Computed values

r2SCAN with half a core hole run on amorphous InGaZnO4 (cooled at 270 K/ps), O atom (neighbours Ga at 1.91 Å (which has 4 O), In at 2.17 Å (6 O), In at 2.20 Å (5 O), In at 2.27 Å (6 O)), defect-free, quenched sample 6, 1 eV broadening, energy scale calibrated to ZnO's measured peak (remark: not checked against measurements; a learned potential made the glass) finished: O K-edge XAS peak cross-section (1st of 3 peaks) = 1.55 Mb, O K-edge XANES peak height (absolute cross section, 2nd of 3 peaks) = 0.91 Mb, maximum cross-section of the 3rd of 3 peaks in the O K-edge absorption spectrum = 0.94 Mb
r2SCAN with half a core hole run on amorphous In-Zn oxide (In:Zn = 1:3), O atom (neighbours In at 2.03 Å (which has 6 O), In at 2.07 Å (5 O), In at 2.10 Å (6 O)), defect-free, quenched sample 7, 1 eV broadening, energy scale calibrated to ZnO's measured peak (remark: not checked against measurements; a learned potential made the glass) finished: O K-edge XAS peak cross-section (1st of 3 peaks) = 0.88 Mb, O K-edge XANES peak height (absolute cross section, 2nd of 3 peaks) = 1.17 Mb, maximum cross-section of the 3rd of 3 peaks in the O K-edge absorption spectrum = 0.44 Mb
LAK with a full core hole on r2SCAN geometries run on Ga-Zn-O in the amorphous phase (Ga:Zn at. ratio 5:1), O atom (neighbours Ga at 1.80 Å (which has 4 O), Ga at 1.83 Å (5 O), Zn at 2.07 Å (4 O)), non-defective cell, melt-quench realization 4, spectrum broadened by 1 eV, photon energies calibrated using the experimental ZnO peak (remark: not checked against measurements; a learned potential made the glass) finished: O K-edge XAS peak cross-section (1st of 3 peaks) = 0.98 Mb, O K-edge XANES peak height (absolute cross section, 2nd of 3 peaks) = 0.77 Mb, maximum cross-section of the 3rd of 3 peaks in the O K-edge absorption spectrum = 0.42 Mb
r2SCAN with a full core hole run on In-Ga-O in the amorphous phase (In:Ga at. ratio 1:2), O atom (neighbours Ga at 1.86 Å (which has 4 O), Ga at 1.87 Å (3 O), In at 2.27 Å (6 O); 2.2 Å from the defect) at an O vacancy (charge 0; the missing O was bonded to 1 In and 2 Ga; nearest metals Ga at 1.2 Å, In at 2.2 Å, Ga at 2.6 Å, Ga at 2.8 Å and Ga at 3.5 Å), 1 eV smearing, energy calibration from the experimental ZnO peak position (remark: not checked against measurements; a learned potential made the glass) finished: O K-edge XAS peak cross-section (1st of 3 peaks) = 1.11 Mb, O K-edge XANES peak height (absolute cross section, 2nd of 3 peaks) = 0.97 Mb, maximum cross-section of the 3rd of 3 peaks in the O K-edge absorption spectrum = 0.65 Mb
LAK with a full core hole on r2SCAN geometries run on a-InGaZnO (In:Ga:Zn = 1:4:1), O atom (neighbours Ga at 1.89 Å (which has 4 O), Ga at 1.93 Å (4 O), Ga at 1.93 Å (4 O)), non-defective cell, melt-quench realization 1, spectrum broadened by 1 eV, photon energies calibrated using the experimental ZnO peak (remark: not checked against measurements; a learned potential made the glass) finished: absorption cross-section at the only O K-edge peak = 1.38 Mb
r2SCAN with a full core hole run on amorphous In-Ga oxide (In:Ga = 1:1), mean spectrum of 64 random O atoms, defect-free, 1 eV broadening, energy scale calibrated to ZnO's measured peak (remark: not checked against measurements; a learned potential made the glass) finished: O K-edge XAS peak cross-section (1st of 2 peaks) = 0.91 Mb, O K-edge XANES peak height (absolute cross section, 2nd of 2 peaks) = 0.79 Mb
LAK with a full core hole on r2SCAN geometries run on amorphous In-Ga-Zn oxide (In:Ga:Zn = 2:1:3), O atom (neighbours Ga at 1.84 Å (which has 4 O), Zn at 1.90 Å (4 O), Ga at 1.97 Å (5 O)), defect-free, quenched sample 5, 1 eV broadening, energy scale calibrated to ZnO's measured peak (remark: not checked against measurements; a learned potential made the glass) finished: O K-edge XAS peak cross-section (1st of 3 peaks) = 0.93 Mb, O K-edge XANES peak height (absolute cross section, 2nd of 3 peaks) = 0.64 Mb, maximum cross-section of the 3rd of 3 peaks in the O K-edge absorption spectrum = 0.47 Mb
LAK with a full core hole on r2SCAN geometries run on Ga-Zn-O in the amorphous phase (Ga:Zn at. ratio 1:1), O atom (neighbours Ga at 1.81 Å (which has 4 O), Zn at 1.92 Å (4 O), Ga at 1.95 Å (5 O)), non-defective cell, melt-quench realization 4, spectrum broadened by 1 eV, photon energies calibrated using the experimental ZnO peak (remark: not checked against measurements; a learned potential made the glass) finished: O K-edge XAS peak cross-section (1st of 5 peaks) = 0.96 Mb, O K-edge XANES peak height (absolute cross section, 2nd of 5 peaks) = 0.90 Mb, maximum cross-section of the 3rd of 5 peaks in the O K-edge absorption spectrum = 0.80 Mb, σ_abs at the 4th of 5 O K-edge maxima = 0.39 Mb, σ_abs at the 5th of 5 O K-edge maxima = 0.40 Mb